{"compound": "rhombohedral K3Ce3TiSe8", "space_group": "R-3m", "method": "r2SCAN+rVV10", "mean atoms-in-molecules (AIM) basin volume for K [Å3]": 22.0, "mean atoms-in-molecules (AIM) basin volume for Ce [Å3]": 21.5, "mean atoms-in-molecules (AIM) basin volume for Ti [Å3]": 10.3, "mean atoms-in-molecules (AIM) basin volume for Se [Å3]": 38.9}
{"compound": "hexagonal PuHBr2", "space_group": "P6_3/mmc", "method": "r2SCAN+rVV10", "mean atoms-in-molecules (AIM) basin volume for Pu [Å3]": 19.3, "mean atoms-in-molecules (AIM) basin volume for H [Å3]": 7.2, "mean atoms-in-molecules (AIM) basin volume for Br [Å3]": 33.5}
{"compound": "Eu5O4(SeO3)2I3", "space_group": "C2/m", "method": "r²SCAN", "mean atoms-in-molecules (AIM) basin volume for Eu [Å3]": 16.1, "mean atoms-in-molecules (AIM) basin volume for Se [Å3]": 15.9, "mean atoms-in-molecules (AIM) basin volume for I [Å3]": 44.9, "mean atoms-in-molecules (AIM) basin volume for O [Å3]": 13.8}
{"compound": "MgAg6Zn", "space_group": "P-6m2", "method": "r²SCAN", "mean atoms-in-molecules (AIM) basin volume for Mg [Å3]": 6.0, "mean atoms-in-molecules (AIM) basin volume for Ag [Å3]": 19.2, "mean atoms-in-molecules (AIM) basin volume for Zn [Å3]": 14.0}
{"compound": "hexagonal CoNi6Cu2", "space_group": "P-6m2", "method": "r²SCAN", "mean atoms-in-molecules (AIM) basin volume for Co [Å3]": 10.3, "mean atoms-in-molecules (AIM) basin volume for Ni [Å3]": 11.0, "mean atoms-in-molecules (AIM) basin volume for Cu [Å3]": 10.7}
{"compound": "orthorhombic CuAu5Ga2", "space_group": "Pbam", "method": "r²SCAN", "mean atoms-in-molecules (AIM) basin volume for Cu [Å3]": 12.0, "mean atoms-in-molecules (AIM) basin volume for Au [Å3]": 19.5, "mean atoms-in-molecules (AIM) basin volume for Ga [Å3]": 12.9}
{"compound": "LaFe12", "space_group": "I4/mmm", "method": "r²SCAN", "mean atoms-in-molecules (AIM) basin volume for La [Å3]": 19.8, "mean atoms-in-molecules (AIM) basin volume for Fe [Å3]": 13.2}
{"compound": "monoclinic CrFe3P4", "space_group": "Pm", "method": "r²SCAN", "mean atoms-in-molecules (AIM) basin volume for Cr [Å3]": 9.0, "mean atoms-in-molecules (AIM) basin volume for Fe [Å3]": 9.5, "mean atoms-in-molecules (AIM) basin volume for P [Å3]": 14.0}